formula & symmetry & theory & remark & harmonic average of the effective mass of holes over crystal directions [m_e] \\
\hline
ordered ReSe0.5Te1.5 & P-1, triclinic & BEEF-vdW & - & 0.584 \\
Cs2F6H3Tl & C2/m, monoclinic & WC & doubtful & 5.210 \\